DFT results

When LaRh$_2$As$_2$ (P4/nmm) is calculated with DFT (r2SCAN), the maximum local magnetic moment is 0.35 Bohr magnetons, the magnetization is 0.00 T, the magnitude of the spin polarization at the Fermi level is 0.0 % and the FM stabilisation energy against the most favourable competing order is -1 meV per magnetic atom. When NaGdIn$_2$Br$_6$ (C2) is calculated with DFT (r2SCAN), the total magnetic moment per atom is 0.70 μB per atom. When Li5AlO4 (Pmmn) is calculated with hybrid DFT (HSE06), the E$_{form}$ is -2.29 eV per atom. We ran DFT (r2SCAN) on MoSn$_2$ (P6$_2$22) and found that its calculated density is 8.86 g/cm^3, its energy relative to competing phases is 61 meV atom⁻¹, its cohesive energy of the solid is 3.99 eV per atom and its N(E$_F$) is 0.40 per eV per atom. When Li$_2$ZrS$_3$ (C2/m) is calculated with hybrid DFT (HSE06), the theoretical E$_g$^dir is 2.28 eV. We ran hybrid DFT (HSE06) on K$_7$As$_3$ (R-3m) and found that its total magnetic moment per atom is 0.00 μB per atom. When CaBeSi (P63/mmc) is calculated with DFT (r2SCAN), the total magnetic moment per atom is 0.00 μB per atom. We ran DFT (r2SCAN) on Na$_3$TcCl$_6$ (R-3) and found that its calculated density is 2.59 g/cm^3, its energy relative to competing phases is 59 meV atom⁻¹ and its cohesive energy of the solid is 3.33 eV per atom. We ran r2SCANh on LiAlSn2P4 (I-4) and found that its E$_{form}$ is -0.37 eV per atom. We ran hybrid DFT (HSE06) on NaCuNiF6 (R3) and found that its theoretical electronic band gap is 2.31 eV. When Cr3GeO6 (R-3) is calculated with r2SCAN+U, the maximum local magnetic moment is 2.42 Bohr magnetons, the magnetization is 0.00 T and the FM stabilisation energy against the most favourable competing order is -63 meV per magnetic atom. We ran DFT (r2SCAN) on La$_2$VO$_5$ (I4mm) and found that its volume per atom is 14.3 A^3/atom.